DFT results

With r2SCAN, we obtain for the (100) face of NiSi2 [Fm-3m, #225] (fluorite-type structure, 16.2 Å slab, with a stepped cut in a cell of 5.38 × 5.38 Å, for the outermost Ni atom) a net Bader charge of -0.57 e and a shortest Ni-Si interatomic distance of 2.218 Å.